transition-state theory on rev-vdW-DF2//r2SCAN+rVV10 (no better than guessing on published processes) run on bare tetragonal W2N(001), of the β-Mo2N type versus amorphous SiO2 with 4.1 OH per nm², initial uptake of tricarbonyl(trimethylenemethane)ruthenium with no inhibitor, p_precursor = 10 Pa (remark: this method missed its lab check on sticking probabilities; first steps on ideal surfaces, not a film's selectivity; one patch of a glass that a learned potential made; the limits are for a further step that takes 1 s or no time; the reference surface relaxed to a lower form; the slab has a lower form; this approach missed its lab check on selectivity; uptake on W2N(001) may be too high) finished: lower end of the estimated range of log10 of the W2N(001) versus SiO2 uptake-rate ratio at 250 °C = 7.9, lower end of the estimated range of log10 of the W2N(001) versus SiO2 uptake-rate ratio at 350 °C = 7.5, upper end of the estimated range of log10 of the W2N(001)-to-SiO2 uptake rate ratio at 250 °C = 10.3, upper end of the estimated range of log10 of the W2N(001)-to-SiO2 uptake rate ratio at 350 °C = 11.6